Calculated properties

formula, case, theory, remark, result
gas-phase oxidative addition Ir(MeCp) + H2 → IrH2(MeCp), -, PW6B95-D3(BJ) on a saddle from the learned potential OrbMol-v2, not checked against measurements; DFT didn't confirm this saddle; strong spin-orbit coupling is left out, transition-state electronic energy relative to the separated reactants (triplet path) -0.5 kJ/mol
the gas-phase protolysis TiBr4 + N2H4 → Ti(NH2NH)Br3 + HBr, -, PBE0-D3(BJ) on a saddle from the learned potential OrbMol-v2, not checked against measurements; DFT didn't confirm this saddle, "transition-state electronic energy relative to the separated reactants (singlet path, step 1 of 2) -13.3 kJ/mol"
addition reaction RuO4 + BH3 → RuH(O)3(BH2O) in the gas phase, -, ωB97M-V on a saddle from the learned potential OrbMol-v2, not checked against measurements; DFT didn't confirm this saddle, "transition-state electronic energy relative to the separated reactants (singlet path, step 1 of 2) -24.2 kJ/mol"
insertion channel of the gas-phase SiH2 + Si2H6 reaction leading to Si3H8, -, ωB97M-V on a saddle from the learned potential OrbMol-v2, not checked against measurements; DFT didn't confirm this saddle, transition-state electronic energy relative to the separated reactants (singlet path) -59.2 kJ/mol
the gas-phase silylation NbI5 + Si2H6 → Nb(SiH3)I4 + SiH3I, -, r2SCAN-D4 on a saddle from the learned potential OrbMol-v2, not checked against measurements; DFT didn't confirm this saddle, transition-state electronic energy relative to the separated reactants (singlet path) 104.3 kJ/mol
silylation channel of the gas-phase Ir(CH2CHCH2)(CO)3 + SiH4 reaction leading to Ir(SiH3)(CO)3 + CH3CHCH2, -, PBE0-D3(BJ) on a saddle from the learned potential OrbMol-v2, not checked against measurements; DFT didn't confirm this saddle, "transition-state electronic energy relative to the separated reactants (singlet path, step 1 of 2) 38.7 kJ/mol"
gas-phase ligand exchange Rh(acac)(cod) + Al(CH3)3 → Rh(CH3)(cod) + Al(acac)(CH3)2, "acac: acetylacetonate, cod: 1,5-cyclooctadiene", r2SCAN-D4 on a saddle from the learned potential OrbMol-v2, not checked against measurements; DFT didn't confirm this saddle, "transition-state electronic energy relative to the separated reactants (singlet path, step 1 of 2) -61.6 kJ/mol"
ligand-exchange pathway from Rh(CH2CHCH2)3 + Al(C2H5)3 to Rh(CH2CHCH2)2(C2H5) + Al(CH2CHCH2)(C2H5)2 in the gas phase, -, PBE0-D3(BJ) on a saddle from the learned potential OrbMol-v2, not checked against measurements; DFT didn't confirm this saddle, "transition-state electronic energy relative to the separated reactants (singlet path, step 2 of 2) 29.7 kJ/mol"
the gas-phase oxidative addition Ir(MeCp) + CH4 → IrH(MeCp)(CH3), -, PW6B95-D3(BJ) on a saddle from the learned potential OrbMol-v2, not checked against measurements; DFT didn't confirm this saddle; strong spin-orbit coupling is left out, "transition-state electronic energy relative to the separated reactants (triplet path, step 1 of 2) -0.8 kJ/mol"
the gas-phase oxidative addition IrCp(CO) + Si2H6 → Ir(SiH3)2Cp(CO), -, r2SCAN-D4 on a saddle from the learned potential OrbMol-v2, not checked against measurements; DFT didn't confirm this saddle; strong spin-orbit coupling is left out, transition-state electronic energy relative to the separated reactants (triplet path) -26.5 kJ/mol
ligand-exchange pathway from PtCl2(CO)2 + Si2H6 to PtHCl(CO)2 + SiH3SiH2Cl in the gas phase, -, PW6B95-D3(BJ) on a saddle from the learned potential OrbMol-v2, not checked against measurements; DFT didn't confirm this saddle, transition-state electronic energy relative to the separated reactants (singlet path) 86.1 kJ/mol
ligand-exchange pathway from Ni(CH2CHCH2)2 + Al(CH3)3 to Ni(CH2CHCH2)(CH3) + Al(CH2CHCH2)(CH3)2 in the gas phase, -, r2SCAN-D4 on a saddle from the learned potential OrbMol-v2, not checked against measurements; DFT didn't confirm this saddle, "transition-state electronic energy relative to the separated reactants (singlet path, step 1 of 2) -26.6 kJ/mol"